Pb5Se3Te2 (C2/m) (-1.6% biaxial strain in the (0001) plane) was studied in DFT (PBEsol), where its atomic volume equals 30 Å3/atom. La<sub>3</sub>Rh<sub>2</sub> (R-3) was studied in SCAN, where its average DOS within approximately ±0.4 eV of the Fermi level equals 0.769 states/eV per atom.